Simulation summary

Zn-Ga-Al compound Zn3GaAl (space group P6_3mc)
functional: DFT-r2SCAN
Zn 3d contribution to N(EF) in states per eV per Zn atom: 0.009
Ga 4s contribution to N(EF) in states per eV per Ga atom: 0.11
Ga 4p contribution to N(EF) in states per eV per Ga atom: 0.24
Al 3p contribution to N(EF) in states per eV per Al atom: 0.26

Eu-Mn-Al compound Eu2Mn5Al12 (space group R-3m)
functional: DFT-r2SCAN
Eu 5d contribution to N(EF) in states per eV per Eu atom: 0.44
Eu 4f contribution to N(EF) in states per eV per Eu atom: 0.38
Mn 3d contribution to N(EF) in states per eV per Mn atom: 0.74
Al 3p contribution to N(EF) in states per eV per Al atom: 0.20